DFT results

Formula; Space group; Theory; Result
VTeSe; C2/m; r2SCAN+rVV10; ρ × λ (worst axis) 187 ×10⁻¹⁶ Ω m²
Sn3AuPd12; P4/mmm; DFT (r2SCAN); ρ × λ (worst axis) 16.9 ×10⁻¹⁶ Ω m²
Bi8AlBa4; Pmm2; r2SCAN+rVV10; ρ × λ (worst axis) 62.1 ×10⁻¹⁶ Ω m²
Ta4FeB; P4/mcc; DFT (r2SCAN); ρ × λ (worst axis) 38.5 ×10⁻¹⁶ Ω m²
Y6CAs2; P21/c; DFT (r2SCAN); "ρ × λ (worst axis) 80.1 ×10⁻¹⁶ Ω m²; charge-current spin polarization P_j 52 %"
In3Rh2; P-3m1; DFT (r2SCAN); ρ × λ (worst axis) 12.6 ×10⁻¹⁶ Ω m²
Sn2La6GeTe3; C2/m; r2SCAN+rVV10; ρ × λ (worst axis) 163 ×10⁻¹⁶ Ω m²
Co6Fe5Si; Immm; DFT (r2SCAN); "ρ × λ (worst axis) 16.9 ×10⁻¹⁶ Ω m²; charge-current spin polarization P_j 83 %"
Th2AsI2; P-3m1; r2SCAN+rVV10; ρ × λ (worst axis) 973 ×10⁻¹⁶ Ω m²
IrNi15Co4; P4/mmm; DFT (r2SCAN); "ρ × λ (worst axis) 10.6 ×10⁻¹⁶ Ω m²; charge-current spin polarization P_j 53 %"
SnGaPt2; P-6m2; DFT (r2SCAN); ρ × λ (worst axis) 16.0 ×10⁻¹⁶ Ω m²
Nb2Zr5; I4/mmm; DFT (r2SCAN); ρ × λ (worst axis) 17.6 ×10⁻¹⁶ Ω m²
Ni2IrSe6; C2/m; r2SCAN+rVV10; ρ × λ (worst axis) 44.5 ×10⁻¹⁶ Ω m²
Pa2S3; Pnma; DFT (r2SCAN); ρ × λ (worst axis) 187 ×10⁻¹⁶ Ω m²
IrPtGe4; I41/amd; DFT (r2SCAN); ρ × λ (worst axis) 20.6 ×10⁻¹⁶ Ω m²
Mo2OsB2; Pnnm; DFT (r2SCAN); ρ × λ (worst axis) 17.6 ×10⁻¹⁶ Ω m²
AlLa5S4; I4/m; r2SCAN+rVV10; ρ × λ (worst axis) 33.0 ×10⁻¹⁶ Ω m²
La7Zn3N2; Cmmm; DFT (r2SCAN); ρ × λ (worst axis) 30.8 ×10⁻¹⁶ Ω m²
Hf4AlGe7; I-4m2; DFT (r2SCAN); ρ × λ (worst axis) 79.6 ×10⁻¹⁶ Ω m²
Sn2In8Zn; C2/m; DFT (r2SCAN); ρ × λ (worst axis) 11.2 ×10⁻¹⁶ Ω m²
YScCu2; Amm2; DFT (r2SCAN); ρ × λ (worst axis) 18.6 ×10⁻¹⁶ Ω m²
ZnTi4SiN2; P-6m2; DFT (r2SCAN); ρ × λ (worst axis) 49.9 ×10⁻¹⁶ Ω m²
PtFe2W; P4/mmm; DFT (r2SCAN); ρ × λ (worst axis) 11.9 ×10⁻¹⁶ Ω m²
PdPt2Ga2; R-3m; DFT (r2SCAN); ρ × λ (worst axis) 21.8 ×10⁻¹⁶ Ω m²